Simulation summary

## ZnPdNa (space group No. 38)
r2SCAN results
net magnetization: 0.00 μB per atom

## AlBe2PN4 (space group No. 121)
r2SCANh results
cell volume per atom: 8.3 Å^3/atom

## Ru3Sr5 (space group No. 150)
r2SCAN results
remark: the magnetic order is undecided
maximum local magnetic moment: 0.06 μB
saturation magnetisation μ_0M_s: 0.01 T
spin polarization ratio at the Fermi energy (absolute value): 7 %

## Co3MnSc2 (space group No. 194)
r2SCAN+rVV10 results
formation energy from the elements: -0.26 eV atom⁻¹

## CoW (space group No. 123)
r2SCAN results
cell volume per atom: 13.2 Å^3/atom

## SiSe (space group No. 17)
r2SCAN+rVV10 results
formation energy from the elements: -0.34 eV atom⁻¹

## SnAg3K4F14 (space group No. 166)
r2SCAN results
bulk modulus: 37 GPa

## W3Sr (space group No. 71)
r2SCAN results
remark: the magnetic order is undecided
net magnetization: 0.02 μB per atom

## IrHf3C2 (space group No. 63)
r2SCAN results
formation energy from the elements: -0.92 eV atom⁻¹

## Y3BiO6 (space group Pca21)
r2SCAN+rVV10 results
mass density: 6.18 g cm⁻³
formation energy with respect to competing phases: 42 meV per atom
E_coh: 6.51 eV atom⁻¹

## AlZn4AgNi4 (space group No. 83)
r2SCAN+rVV10 results
elastic shear modulus: 44 GPa
Young's modulus: 122 GPa

## MnFe2F9 (space group C2/c)
r2SCAN+U results
bulk modulus: 28 GPa

## Zn2OSe (space group P21/c)
r2SCAN+rVV10 results
cell volume per atom: 17.2 Å^3/atom

## Fe4CoB3 (space group I4/mcm), (112) surface
PBEsol results
surface formation energy: 3.00 J/m2

## Ba2C (space group No. 12)
r2SCAN results
maximum local magnetic moment: 0.46 μB
saturation magnetisation μ_0M_s: 0.00 T
spin polarization ratio at the Fermi energy (absolute value): 0.00 %
E(lowest non-FM order) − E(FM): -12.1 meV per magnetic atom

## CrPoI (space group No. 216)
r2SCAN results
magnetisation μ_0M computed with the r²SCAN functional: 0.00 T

## MoScAgO5 (space group No. 81)
r2SCAN results
cell volume per atom: 19.9 Å^3/atom

## Re4Al6La6Sr9O35 (space group No. 71)
HSE06 results
computed energy gap: 2.69 eV

## SnCuRu2 (space group No. 57)
r2SCAN results
net magnetization: 0.00 μB per atom

## MoCsO3F (space group No. 121), (001) face
r2SCAN+rVV10 results
surface formation energy: 0.38 J/m2

## Ge2O7B2 (space group No. 5)
r2SCAN results
cell volume per atom: 13.4 Å^3/atom

## In2ZnGeN4 (space group No. 31)
r2SCAN results
cell volume per atom: 13.4 Å^3/atom

## CaNaSb (space group No. 189)
the relaxation of a second structure type (r2SCAN) results
computed Kohn–Sham gap of the ZrBeSi-type polymorph relative to the original structure: -0.92 eV
volume difference of the ZrBeSi-type polymorph relative to the original structure: -2.1 %

## RuIr2O7 (space group P21212)
r2SCAN+rVV10 results
cell volume per atom: 10.4 Å^3/atom